DFT results

When a neutral Mo-on-Nb antisite (next to 4 Mo and 4 Nb) in cubic MoVNb2 (F-43m) (32-atom cell, from the pure elements) is calculated with vdW-DF-C09 (remark: doubtful: it includes the strain energy of another functional's geometry), the formation energy is -0.21 eV.

When a neutral Ge-site vacancy (next to 3 Pd) in hexagonal CuPdLa2Ge2 (P-6m2) (24-atom cell, from the pure elements) is calculated with SG4 (remark: doubtful: it includes the strain energy of another functional's geometry), the formation energy is 2.93 eV.

When a neutral Y-site vacancy in trigonal Pd2PtY3Mg3 (P31m) (54-atom cell, from the pure elements) is calculated with MACE-MPA-0 (machine-learned potential), the formation energy is 2.51 eV.

We ran DFT-r2SCAN on a neutral P-site vacancy (site 3 of 3) in monoclinic Ga7P3Sb4 (Cm) (42-atom cell, from the pure elements) (remark: doubtful) and found that its formation energy is 2.35 eV.